DFT results

[r2SCAN] interstitial H in amorphous In-Ga-Zn oxide (In:Ga:Zn = 3:2:1), 174-atom sample no. 4 (remark: a learned potential made the glass; the activation energy is too high, to judge by measurements): percolation threshold energy for long-range hopping above the most stable site, charge state +1 = 1.19 eV
[optB88-vdW//rev-vdW-DF2] CH adsorbed on Ir(111) precovered with 15.5 Zn per nm², 1.03 nm² cell (remark: the same calculation in rev-vdW-DF2 missed its lab check on clean surfaces): ΔE_f [CH₄(g)/H₂(g) reference] = 2.75 eV, ΔΔE_ads vs. clean surface (positive = weaker binding) = 2.27 eV
[r2SCAN+rVV10] Pca2_1 HfO₂ (011) slab in vacuum (8 cation layers), polar axis c, in-plane lattice relaxed, with areas as cut, with 1 × (OH⁻ added on the positive face and H⁺ added on the negative face) per 37 Å² cell (remark: not checked against measurements): ⟨d_bond⟩ in cation layer 7 from the P+ face = 2.133 Å, ⟨d_bond⟩ in cation layer 8 from the P+ face = 2.074 Å
[r2SCAN+rVV10] zinc-blende-type AlN alloyed with La at a cation fraction of 25%, fully relaxed Al₃₆La₁₂N₄₈ supercell, one special quasi-random structure (remark: not checked against measurements): unit-cell dimension a = 4.651 Å
[LAK on r2SCAN geometries] a-InGaZnO₄ (cooling rate 270 K/ps), In atom (bonded to 6 O; 2.71 Å from the defect) at interstitial H (charge -1; as a hydroxyl; nearest metals Zn at 2.2 Å, Zn at 2.3 Å, In at 2.5 Å, In at 2.6 Å and In at 2.7 Å) (remark: such values missed their lab check, which had only other elements; a learned potential made the glass; metals trap two of the electrons, and in HSE06 such forms are almost never as stable as charge +1; includes a lasting rearrangement of the glass): ¹¹⁵In nuclear quadrupole coupling constant (C_Q) = -145 MHz
[PBEsol + Landauer transport] F at the Σ11 (113)[1-10] symmetric tilt grain boundary in fcc Rh, substituting for Rh, 1.19 solute atoms per nm² (remark: the same calculation in r2SCAN missed its lab check on pure metals' clean boundaries; may not be converged): increase in resistance-area product over the clean boundary = 0.053 fΩ m², resistance-area product = 0.254 fΩ m², mean electron reflectance = 37.4 %, Landauer conductance divided by cross-sectional area = 1.470 ×10¹⁵ S/m²
[r2SCAN+rVV10] one tantalum atom on an unsupported, defect-free monolayer of GaSe (remark: this method missed its lab check; the highest hop lies on one face, not in the crossing): energy at the penetration transition state, referenced to the free atom = -1.33 eV, energy of the penetration transition state referenced to bulk Ta = 6.98 eV
[HSE06 (relaxed in HSE06)] interstitial hydrogen in amorphous indium gallium zinc oxide (In:Ga:Zn = 1:2:1), simulation cell of 171 atoms, sample ID 6, Fermi level at the conduction band bottom, energies vs. ½H₂ (remark: a learned potential made the glass; not checked against measurements): formation energy at the most stable site in charge state +1 = -0.76 eV, minimum formation energy across sites in the -1 charge state, excluding non-hydride configurations at -1 = 0.69 eV
[HSE06-D3(BJ)//r2SCAN+rVV10] hydroxylated (101) surface of α-cristobalite SiO₂ with 4.9 single silanol groups nm⁻², etch step (*O)2Si(OH)2 + H2O(g) + H2O(g) → (*O)Si(OH)3 + *OH + H2O(g) (H2O breaking the Si-O back bond, with a second H2O as the proton's relay; once the site has reacted with 1 H2O), 1.63 nm² surface cell (remark: not checked against measurements): E_coads of both molecules before reaction (negative if bound) = -1.39 eV, energy of the separated products relative to the separated reactants = -0.13 eV, most favorable ΔE_r among the sites examined, with reactants and products both at infinite separation = -0.28 eV, ΔE from separated reactants to adsorbed products, prior to desorption = -0.76 eV, E_des of the gaseous product = 0.63 eV
[transition-state theory on HSE06-D3(BJ)//r2SCAN+rVV10 with a CCSD(T) cluster correction] β-Si₃N₄(0001) (OH: 6.0 nm⁻², NH: 6.0 nm⁻²), etch step (*N)2(*NH)SiF + H2O(g) → (*N)2SiF(OH)···*NH2 (H2O adding across the Si-N back bond (to *NH)), 1.50 nm² surface cell (remark: r2SCAN+rVV10 missed its lab check on barriers; the surface is metastable, as it has a lower form): log₁₀ of the barrier-crossing rate (s⁻¹ per free site) from the gas phase at 25 °C and 1 Torr = -23.5, log₁₀ of the barrier-crossing rate (s⁻¹ per free site) from the gas phase at 250 °C and 1 Torr = -12.6, log₁₀ of the barrier-crossing rate (s⁻¹ per free site) from the gas phase at 600 °C and 1 Torr = -6.7, log base 10 of the per-second reaction rate constant of the adsorbed species at 25 °C = -20.8, log base 10 of the per-second reaction rate constant of the adsorbed species at 250 °C = -6.7, log base 10 of the per-second reaction rate constant of the adsorbed species at 600 °C = 0.8
[r2SCAN + Landauer transport] Zn at the Σ9 (221)[1-10] symmetric tilt grain boundary in fcc Cu, substituting for Cu, 1.3 solute atoms per nm² (remark: this method missed its lab check on pure metals' clean boundaries; may not be converged): increase in resistance-area product over the clean boundary = -0.006 fΩ m², resistance-area product = 0.243 fΩ m², mean electron reflectance = 21.7 %, Landauer conductance divided by cross-sectional area = 0.8922 ×10¹⁵ S/m²
[RPBE ΔSCF on r2SCAN+rVV10 geometries] bare (110) face of NiAl, C atom (bonded to F, and to 2 Ni and 2 Al of the surface) of intact adsorbed CF, adsorption density 1.08 nm⁻² (remark: its lab check passed, but had no case like this; at best metastable, as a reacted form is lower): Fermi-referenced C 1s XPS binding energy calibrated to a single measured peak = 284.49 eV
[r2SCAN ΔSCF on r2SCAN+rVV10 geometries] bare (100) face of TiN, O atom (bonded to H and C, and to Ti of the surface; donating an H bond to N) of intact adsorbed BuOH, adsorption density 0.86 nm⁻² (remark: not checked against measurements): initial-state part of the O 1s shift (relative to O bonded to H and C in gaseous BuOH, after adding the adsorbate-free surface's work function) = 1.22 eV
[scalar-relativistic r2SCAN] single gas-phase pair of neutral B and Sb atoms, lowest state found, E(AB) − E(A) − E(B) (remark: not checked against measurements): potential energy of interaction with the atoms 0.9 Å apart = 73.95 eV, potential energy of interaction with the atoms 1 Å apart = 47.73 eV, potential energy of interaction with the atoms 1.1 Å apart = 30.89 eV, potential energy of interaction with the atoms 1.2 Å apart = 19.57 eV, potential energy of interaction with the atoms 1.3 Å apart = 11.79 eV, potential energy of interaction with the atoms 1.4 Å apart = 6.465 eV
[r2SCAN+rVV10] otherwise H-terminated Ge(001)-(2×1), reaction SiH3* + H* → SiH2* + H2(g) (elimination from an adsorbed fragment; the group's H leaves with the other site's H) at the two atoms of one dimer (Ge-SiH3 and Ge-H), 2.56 nm² surface cell (remark: not checked against measurements; a structure isn't fully relaxed; the path's product lies well above the lowest): ΔE_rxn (separated products) = 2.31 eV, product desorption energy = 0.03 eV
[LAK + Landauer transport] Zn solutes at the coherent Σ3 (112) twin, tilt axis [1-10], in bcc Mo, taking the place of molybdenum atoms, 2.74 solute atoms per square nanometre (remark: the same calculation in r2SCAN missed its lab check on pure metals' clean boundaries; may not be converged): increase in resistance-area product over the clean boundary = 0.183 fΩ m², resistance-area product = 0.859 fΩ m², mean electron reflectance = 49.8 %, Landauer conductance divided by cross-sectional area = 0.5793 ×10¹⁵ S/m²
[PBEsol] Si(110), with one H on each top Si atom, band of the Si-H stretch of SiH bonded to three Si (4 modes per cell) at the reacting site after the step Si-H* + MoO2Cl2 → Si-MoO2Cl* + HCl, 1.3 nm² cell (remark: not checked against measurements; a dipole slope is far from the other methods'; the product may have lower forms; rough, from few k-points): I_IR per cell (in-plane, x + y) = 89 km/mol
[HSE06 (partly with r2SCAN force constants) + T-matrix and Boltzmann transport] carbon (space group Fd-3m, no. 227), Al_C center, 1E20 defects/cc, defect charge -1, free-carrier scattering off (remark: the same calculation in r2SCAN missed its lab check on dopants that give free carriers): lattice thermal conductivity κ_L at 300 K in the mass-only approximation for defect scattering = 1240 W/m·K, phonon thermal conductivity at 300 K with defect-induced force-constant changes but no mass difference = 1060 W/m·K
[ωB97M-V//ωB97X-D3(BJ)] gas-phase reaction HfCpCl3 + C6H5OH → Hf(OC6H5)Cl3 + CpH, second reactant: a molecular model of a phenolic hydroxyl; surface modeled: an oxidised carbon mask, or a resist: quantum tunnelling correction factor at 100 °C from the Eckart model for the highest transition state = 2.4, quantum tunnelling correction factor at 200 °C from the Eckart model for the highest transition state = 1.7, quantum tunnelling correction factor at 300 °C from the Eckart model for the highest transition state = 1.4, quantum tunnelling correction factor at 400 °C from the Eckart model for the highest transition state = 1.3
[RPBE] near-interface trivalent silicon (two Si back bonds, one O back bond), SiO₂ on Si(001), 1.2 Å into the Si from interface 1, total charge 0, reaction: Si-H + HF → Si-F + H2 (remark: one path at one site in one model; not checked against measurements): reverse activation energy = 2.46 eV
[transition-state theory on rev-vdW-DF2//r2SCAN+rVV10 (no better than guessing on published processes)] bare TiN(100) surface relative to an amorphous Si₃N₄ surface with NH₂ and NH densities of 4.3 and 4.3 nm⁻², initial uptake of RuO4 after the inhibitor bis(dimethylamino)dimethylsilane (100 Pa; a layer with a one-molecule gap in each cell wherever it stays), p_precursor = 10 Pa (remark: this method missed its lab check on sticking probabilities; first steps on ideal surfaces, not a film's selectivity; one patch of a glass that a learned potential made; the limits are for a further step that takes 1 s or no time; the slab has a lower form; this approach missed its lab check on selectivity; uptake on TiN(100) is rough): log₁₀ of uptake rate on TiN(100) over Si₃N₄ (lower limit, 350 °C) = 7.8, upper end of the estimated range of log10 of the TiN(100)-to-Si₃N₄ uptake rate ratio at 350 °C = 10.1
[r2SCAN-D4//ωB97X-D3(BJ)] the gas-phase dissociative ionization e⁻ + Nb(NtBu)(NEt2)2 → Nb(NtBu)(NEt2)⁺ (rearranged) + NEt2 + 2 e⁻ (remark: not checked against measurements): E_th (thermochemical, 0 K) = 8.96 eV
[r2SCAN] amorphous InGaZnO_x (In/Ga/Zn molar ratio 5/1/3), In atom (with a share of the trapped electrons; neighbours O at 2.07, 2.18, 2.29 and 2.46 Å; nearest metal In at 2.87 Å; 3.53 Å from the defect) at interstitial H (charge -1; as a hydroxyl; nearest metals Zn at 2.6 Å, In at 2.8 Å, In at 2.9 Å, In at 3.1 Å and In at 3.1 Å) (remark: a learned potential made the glass; metals trap two of the electrons, and in HSE06 such forms are almost never as stable as charge +1; includes a lasting rearrangement of the glass): change in atomic-sphere s occupancy Δn_s (same atom, with the defect minus without) = 0.11
[ωB97X-D3(BJ)] gaseous CuClBr⁻, singlet, anion of: bromochlorocopper: Cu–Cl distance = 2.149 Å, Cu–Br distance = 2.276 Å, ∠Br–Cu–Cl = 180 °
[RPBE//rev-vdW-DF2] Al–C₂H₅ bond cleavage in Al(Me-amd)(C₂H₅)* to give Al(Me-amd)* and C₂H₅* on the Al/Co-terminated (110) surface of CoAl, Me-amd: N,N'-dimethylacetamidinate (remark: this method puts whole depositions too far uphill): surface reaction energy ΔE, each adsorbate in its own cell = -0.56 eV
[r2SCAN with semicore states] amorphous In2O3, O atom (bonded to 5 In at 2.17 to 2.53 Å), defect-free, quenched sample 4 (remark: such values missed their lab check; a learned potential made the glass): ¹⁷O quadrupole coupling C_Q (eQV_zz/h) = 2.21 MHz
[PBE0-D3(BJ)] gas-phase reaction SiH3(NiPr2) → SiH3 + NiPr2: initial-state Si-N bond length for the ligand that is lost = 1.716 Å, total Wiberg-Mayer bond order to the dissociating ligand = 0.90, relaxed force constant of the dissociating bond = 426 N/m, sum of Bader atomic charges over the leaving ligand in the reactant = -0.77 e, bond snapping energy (electronic, unrelaxed fragments) = 383 kJ/mol
[HSE06 on r2SCAN geometries] tantalum heminitride (space group P-31m, no. 162), interstitial silicon diffusion (remark: not checked against measurements; a hybrid on so coarse a k-mesh is unreliable in a metal): barrier to migration parallel to the (001) plane = 2.40 eV
[harmonic transition-state theory on RPBE//rev-vdW-DF2] Ru(C₂H₄)F₄* dissociation to RuF₄* + C₂H₄* on RuAl(100)-Al (remark: only an estimate, as no saddle converged): 200 °C forward rate constant, log10(k/s⁻¹) = 7.0, 300 °C forward rate constant, log10(k/s⁻¹) = 8.4, 400 °C forward rate constant, log10(k/s⁻¹) = 9.5, 300 °C reverse rate constant per site at unit coverages, log10(k/s⁻¹) = 9.8
[r2SCAN+rVV10] wurtzite-structure GaN, (0001)-oriented film at +2% biaxial strain, lowest unconstrained polarization-switching path found for 48 formula units: transition-state cell volume normalized per cation site = 23.62 Å³, c/a ratio at the transition state = 1.603, calculated electronic band gap (at the transition state) = 2.01 eV
[one-shot HSE06 on r2SCAN+rVV10 orbitals and geometries] (-201)-oriented freestanding β-Ga₂O₃ (C2/m) film 6 cation layers thick, hkl for a 12.2 × 3.0 × 5.8 Å cell, ε_biax = +2%, bare (remark: not checked against measurements): specific surface energy (mean of both faces, relative to the equally strained crystal) = 0.83 J/m², energy relative to the bulk β (C2/m) phase without strain = 221.1 meV per cation, energy of the equally strained crystal that it was cut from relative to the bulk β (C2/m) phase without strain = 20.3 meV per cation
[ωB97X-D3(BJ)] transition state of the gas-phase reaction Si(CH3)3(OCH3) + cyclo[NHSiH2NHSiH2] → Si(CH3)3(cyclo[NSiH2NHSiH2]) + CH3OH, singlet path; second reactant: a molecular model of a silazane ring of two Si; surface modeled: silicon nitride: imaginary frequency magnitude = 611 cm⁻¹, Hirshfeld charge of the first reactant fragment = -0.17 e